Simulation summary

| crystal | symmetry | system | method | work function [eV] |
|---|---|---|---|---|
| SrCu2Ga8 | I4/mmm | (001) surface | DFT (r2SCAN) | 2.76 |
| Ba2BiO4 (2 1 1) surface | I4/mmm, No. 139 | - | DFT (r2SCAN) | 3.24 |
| SrPd2Ge (10-17) surface | R-3m, No. 166 | - | DFT (r2SCAN) | 2.93 |
| SrNi2Ge | R-3m | (0001) surface, no spin | DFT (r2SCAN) | 2.42 |
| Ta2MoC3 (10-10) surface | P6_3/mmc, No. 194 | - | DFT (r2SCAN) | 3.81 |
| Hf2Si3 (1 1 3) surface | Pmmn, No. 59 | - | r2SCAN+rVV10 | 4.01 |
| SrNiH3 (0001) surface | P6_3/mmc, No. 194 | ISPIN = 1 | DFT (r2SCAN) | 1.87 |
| MgGa2As2 (10-14) surface | R-3m, No. 166 | - | DFT (r2SCAN) | 4.02 |
| TiMoC2 (1 2 1) surface | P2_1/c, No. 14 | - | DFT (r2SCAN) | 3.90 |
| MnFe8Rh3 | Pmmm | (111) surface | DFT (r2SCAN) | 4.01 |
| LiBaO (2 1 0) surface | P4/nmm, No. 129 | - | DFT (r2SCAN) | 1.99 |
| HfZrN (0 1 0) surface | Cmmm, No. 65 | - | DFT (r2SCAN) | 3.30 |
| CaSc3O5 (1 3 0) surface | Cmcm, No. 63 | - | DFT (r2SCAN) | 2.31 |
| Sr2CaGa8 | Immm | (114) surface | DFT (r2SCAN) | 3.67 |
| Li3SnGe2 (1 3 1) surface | Cmmm, No. 65 | - | r2SCAN+rVV10 | 4.07 |
| Fe2Co | I4/mmm | (105) surface | DFT (r2SCAN) | 4.40 |
| LiWN2 (10-15) surface | P6_3/mmc, No. 194 | - | DFT (r2SCAN) | 4.29 |
| Li8Sb (20-23) surface | P-3m1, No. 164 | - | DFT (r2SCAN) | 2.87 |
| W2ReC3 (10-10) surface | R32, No. 155 | - | DFT (r2SCAN) | 4.92 |
| CaNd6Sc7Te14 (3-1-24) surface | R-3, No. 148 | - | DFT (r2SCAN) | 2.89 |
| Bi3Sb4 (10-17) surface | R-3m, No. 166 | - | r2SCAN+D4 | 3.96 |
| ScTi7O12 (1 1 0) surface | Pca2_1, No. 29 | - | DFT (r2SCAN) | 3.17 |
| CoCu2Ga2 (1 0 3) surface | I4/mmm, No. 139 | - | DFT (r2SCAN) | 4.51 |
| RhGa6 | Ccce | (001) surface | DFT-PBEsol | 4.45 |
| TiW3 (10-10) surface | R-3m, No. 166 | - | DFT (r2SCAN) | 4.09 |
| LaMnB4 (2 2 1) surface | Cmmm, No. 65 | - | DFT (r2SCAN) | 3.27 |
| PtGe2 (1 1 1) surface | Fm-3m, No. 225 | - | DFT (r2SCAN) | 4.41 |
| ThTc2SiC (1 1 2) surface | Cmcm, No. 63 | - | DFT (r2SCAN) | 3.80 |
| Cs2Au3Br (11-24) surface | P-3m1, No. 164 | - | r2SCAN+rVV10 | 2.69 |
| RePt2 | P-3m1 | (01-11) surface | DFT (LDA) | 5.68 |
| BaCo2Ge2 | I4/mmm | (001) surface | DFT (r2SCAN) | 1.32 |
| Fe2CoIr | Fm-3m | (110) surface | DFT (r2SCAN) | 4.97 |